| crystal | system | method | remark | EB(Ru 3d5/2) − EB(substrate Ru 3d5/2) [eV] |
|---|---|---|---|---|
| clean RuAl(110) surface | surface Ru atom (bonded to 6 Al and 4 Ru, and to Si and Cl of the adsorbate; 0.2 Å above the adsorbate-free surface's top heavy atom; one of 2 alike) beside reacted SiMe2Cl2 (split into C2H6Si (on Ru) and 2 × Cl (on Al and Ru)), adsorbed at a surface density of 1.00 × 10¹⁴ per cm² | RPBE ΔSCF on r²SCAN+rVV10 geometries | its lab check passed, but had no case like this; other products may be lower | 0.27 |